First-principles data

Within r²SCAN+rVV10, tetrakis(dimethylamido)hafnium adsorbed on Mo(110), with half a layer of O in threefold hollows (2×1) (1.12 nm² cell) (remark: the adsorbed molecule has a nearly broken bond) is found to have a d(Hf_ads–Mo_surf), shortest of 3.10 Å.